[r²SCAN] CrMnAlC in Pmma, no. 51: largest atomic moment = 2.38 μB, magnetisation = 0.00 T, size of the spin polarisation at Fermi level = 0.00 %, lead of parallel spins over the best other order = -5 meV per magnetic atom